Computed values

Calculations on Nb substituting for Hf adjacent to Ba substituting for Hf in monoclinic hafnium oxide (charge -2, spin 1/2, about C1 symmetry, nucleus: O with 1 Nb at 2.06 Å and 2 Hf at 2.07 to 2.13 Å, 2.06 Å from the atom with the most spin) with DD-PBE0 on HSE06 geometries yield an isotropic part of the ¹⁷O hyperfine tensor of 3.05 MHz, an anisotropic ¹⁷O hyperfine coupling constant b (A∥ = a + 2b) of -3.81 MHz, an e²qQ/h for ¹⁷O of 1.98 MHz and a spin density integrated over the atom's Voronoi cell of 0.034 electrons.

Calculations on Zn substituting for Al adjacent to Mg substituting for Al in corundum (alumina) (charge -1, spin 1/2, about C1 symmetry, nucleus: O with 3 Al at 1.83 to 1.96 Å and 1 Zn at 2.12 Å, 2.52 Å from the atom with the most spin) with r²SCAN on HSE06 geometries (remark: HSE06, which gave the structure, may spread the hole too far; in a test radical the isotropic part was over 25% off the all-electron value) yield an isotropic part of the ¹⁷O hyperfine tensor of -12.3 MHz and an anisotropic ¹⁷O hyperfine coupling constant b (A∥ = a + 2b) of -14.3 MHz.

Calculations on Te substituting for O in monoclinic zirconia [P21/c] (charge -1, spin 1/2, on the O site with 3 Zr at a mean 2.09 Å, about C1 symmetry, nucleus: O with 4 Zr at 2.14 to 2.28 Å, 2.25 Å from the atom with the most spin) with r²SCAN on HSE06 geometries (remark: in a test radical the isotropic part was over 25% off the all-electron value) yield an isotropic part of the ¹⁷O hyperfine tensor of -0.06 MHz and an anisotropic ¹⁷O hyperfine coupling constant b (A∥ = a + 2b) of -2.10 MHz.